## Ge3Se4 (C2/m), (110) surface, 7.1 Å film
GGA-PBEsol results
mean distance to the nearest neighbour: 2.477 Å
distance between the film's outermost nuclei: 5.855 Å
shortest distance between two atoms: 2.402 Å

## TaVGe (P4/nmm), (100) surface, 3.6 Å film
r²SCAN results
mean distance to the nearest neighbour: 2.557 Å
distance between the film's outermost nuclei: 2.465 Å
shortest distance between two atoms: 2.452 Å

## Hf4C3 (R-3m), (11-20) surface, 6.5 Å film
r²SCAN results
mean distance to the nearest neighbour: 2.145 Å
distance between the film's outermost nuclei: 4.786 Å
shortest distance between two atoms: 2.096 Å

## tetragonal In$_2$SbSe(110) (P4/mmm), thickness t = 11.9 Å
r²SCAN results
mean distance to the nearest neighbour: 2.876 Å
distance between the film's outermost nuclei: 9.580 Å
shortest distance between two atoms: 2.768 Å